Computed values

| compound | system | method | remark | C-O distance in the transition state (breaking bond) [Å] | magnitude of the transition state's imaginary frequency (rigid slab) [cm-1] | net Bader charge on the adsorbate in the transition state [e] | zero-point correction to the forward barrier [eV] |
|---|---|---|---|---|---|---|---|
| the reaction HCOOH* → HCO* + OH* on Ru(0001) precovered with 0.6 cymene per nm² | 1.59 nm² cell, cymene: p-cymene | rev-vdW-DF2 | - | 1.93 | 285 | -0.80 | -0.05 |
| CH3N(CH3)CH2C(CH3)O* → CH3CCH2N(CH3)CH3* + O* on the Al-terminated Ni2Al3(10-11) surface | - | rev-vdW-DF2 | the barrier may be far too high, as the path may not begin at the reactant's lowest pose | 2.06 | 347 | -2.13 | -0.07 |
| CO* dissociation to C* and O* on Ir(111) at a precoverage of 7.8 CO nm⁻² | 1.03 nm² cell | rev-vdW-DF2 | the layer rearranges into a higher form than its reference, and a lower one may exist | 1.85 | 471 | -0.92 | -0.09 |